Calculated properties

Task: estimate the a learned potential, in random cells that it relaxed and DFT didn't result for MoTi4N5 [I4/m] (pair: Mo Ti).
Answer: ordering energy by a learned potential, in cells that it relaxed and DFT didn't -3 meV per atom

Task: estimate the a learned potential, in random cells that it relaxed and DFT didn't result for Co5FeHf2B2 [P4/mbm] (pair: Fe Hf).
Answer: ordering energy by a learned potential, in cells that it relaxed and DFT didn't 87 meV per atom

Q: What does a learned potential, in random cells that it relaxed and DFT didn't give for V5Nb5K6O28 [Cm] (pair: Nb V)?
A: The ordering energy by a learned potential, in cells that it relaxed and DFT didn't is 41 meV per atom.

Task: estimate the a learned potential, in random cells that it relaxed and DFT didn't result for Rh3Ni3LuAs4 [P-6m2] (pair: Ni Rh).
Answer: ordering energy by a learned potential, in cells that it relaxed and DFT didn't 23 meV per atom

Task: estimate the a learned potential, in random cells that it relaxed and DFT didn't result for Cr2Ti2O7 [P21/c] (pair: Cr Ti).
Answer: ordering energy by a learned potential, in cells that it relaxed and DFT didn't 4 meV per atom

Task: estimate the a learned potential, in random cells that it relaxed and DFT didn't result for Ni3CoYB [P6/mmm] (pair: Co Ni).
Answer: ordering energy by a learned potential, in cells that it relaxed and DFT didn't -27 meV per atom

Task: estimate the a learned potential, in random cells that it relaxed and DFT didn't result for Zn15Mg16BaTe32 [F222] (pair: Mg Zn).
Answer: ordering energy by a learned potential, in cells that it relaxed and DFT didn't -1 meV per atom

Q: What does a learned potential, in random cells that it relaxed and DFT didn't give for TaTiGdO6 [P21/c] (pair: Ta Ti)?
A: The ordering energy by a learned potential, in cells that it relaxed and DFT didn't is 8 meV per atom.